DFT results

PbSiC$_2$ (Pna2$_1$) / r²SCAN / net spin moment 0.00 μB per atom
Zr2OsPd2Hg2 (I4/mmm) / r²SCAN / net spin moment 0.00 μB per atom
U$_3$ThC$_4$ (Cmmm) / r²SCAN / calculated density 12.59 g cm⁻³ / energy relative to competing phases 28 meV/atom / cohesive energy 6.88 eV atom⁻¹ / N(E$_F$) 0.61 per eV per atom
Ca$_3$UO$_{10}$C$_2$ (C2/c) / HSE / heat of formation -2.71 eV atom⁻¹
ZnHgGeS$_4$ (I$\bar{4}$) / HSE06+D3 / average volume per atom 21.3 Å^3/atom
Ba3PtO (Pm-3m), (210) surface / r2SCAN+rVV10 (remark: perhaps lowered by a distortion) / surface energy σ 0.27 J/m2
TiSn3O8 (P2) / r2SCAN+rVV10 / net spin moment 0.00 μB per atom
CrZrGe (Pnma) / r²SCAN / bulk modulus K 122 GPa
Cu$_3$P$_4$S$_3$I$_3$ (Pnma), H in an interstitial position / the study of a defect (r2SCAN+rVV10, against HSE06's band edges) / formation energy of H_i⁺ at the VBM 0.90 eV / defect formation energy E$_f$ (E$_F$ at midgap, most favorable chemical potentials) 1.65 eV
GaZnGeN$_3$ (Cc) / HSE / net spin moment 0.00 μB per atom
Ca$_{11}$KSb$_6$ (I4/mmm) / r2SCAN+rVV10 / calculated density 3.48 g cm⁻³ / energy relative to competing phases 47 meV/atom / cohesive energy 3.35 eV atom⁻¹
Mn$_4$Y$_3$CaSrNaK$_2$O$_{16}$ (P$\bar{1}$) / r²SCAN (remark: the magnetic order is undecided) / maximum local moment m$_{max}$ 2.39 Bohr magnetons / magnetization 0.41 T / FM stabilisation energy against the most favourable competing order 0.0 meV per magnetic atom